Simulation summary

Formula; System; Functional; Remark; Computed bandgap shift caused solely by the dopants' lattice strain [eV]
thallium-doped diamond (Fd-3m, 1.56% of C sites substituted, 2.8×10²¹ cm⁻³); host at its undoped r2SCAN lattice constants, with an ordered array of neutral impurities; r²SCAN; not checked against measurements; -0.120